Computed values

| Compound | Space group | System | Functional | Remark | Result |
|---|---|---|---|---|---|
| CsGeO$_6$Br | P312 | - | r2SCAN meta-GGA | doubtful: two programs disagree under PBEsol | avg. NN distance at the Br site (6 neighbors) 1.807 angstrom |
| AlGaS$_2$Se | Cmc2$_1$ | (010) in-plane biaxial strain of -0.8% | rev-vdW-DF2 | - | average electron effective mass 0.40 m0 |
| Hg2CdTe3 | P-3m1 | on the lattice of Hg2ZnTe3 | HISS | - | D(E) averaged from about 0.2 eV below to about 0.2 eV above E$_F$ 0.390 states/eV per atom |
| hafnon (HfSiO$_4$) | - | [001] axis strained by +1%, remaining dimensions unchanged | r2SCAN meta-GGA | - | strain energy 1.428 meV/atom; σ$_{uniaxial}$ (tensile > 0) 4.862 GPa |
| Ni6InSb | P4/mmm | - | PET-OMat-S (machine-learned potential) | - | C$_{44}$ 91.60 GPa; polycrystalline Poisson's ratio ν (Hill average) 0.309; polycrystalline longitudinal sound velocity 5.294 km/s; transverse wave speed c$_T$ in a polycrystalline solid 2.782 km/s; Debye temperature from elastic wave velocities 394.9 K |
| W$_6$SnPb | Pm-3 | - | v2-sregTM | - | D(E) averaged from about 0.2 eV below to about 0.2 eV above E$_F$ 0.538 states/eV per atom |
| HfMo$_3$Se$_2$Te$_6$ | P3m1 | uniaxial strain ∥ [0001]: -1.2% | r2SCAN+rVV10 | - | a-axis lattice constant 3.574 angstrom; lattice constant c 27.47 angstrom; crystal density 7.597 g cm⁻³; mean nearest-neighbour (NN) spacing 2.698 angstrom; shortest Te nearest-neighbour distance 2.725 angstrom; maximum distance from Te to its first-shell neighbors 2.865 angstrom |
| MgLiP | P4/nmm | - | HSE06 hybrid DFT | - | computed smallest direct gap 1.745 eV; G$_{VRH}$ 49.75 GPa; VRH-averaged elastic modulus E 117.9 GPa; C$_{11}$ 155.6 GPa; C$_{12}$ 7.55 GPa; C$_{13}$ 28.70 GPa |
| TiCo$_4$Ge$_3$ | I4/mmm | (001) plane strained biaxially by +2.4%, remaining dimensions unchanged | DFT (PBEsol) | - | mean nearest-neighbour (NN) spacing 2.500 angstrom; shortest Ti nearest-neighbour distance 2.537 angstrom; maximum distance from Ti to its first-shell neighbors 2.954 angstrom |
| CrAsS$_4$ | - | two-dimensional crystal, lattice parameters set to CrPS$_4$ values | rev-vdW-DF2 | - | E$_{vac}$ − E$_{CBM}$ 5.66 eV |
| ScAgO$_2$ | P6$_3$/mmc | lattice parameters set to LuAgO$_2$ values | mBJ | doubtful | reciprocal of the direction-averaged inverse hole effective mass 3.342 m0 |
| AgCuZnGeTe$_4$ | I-4 | (001) in-plane biaxial strain of -1% | r2SCAN meta-GGA | - | average volume per atom 28.6 Å3/atom |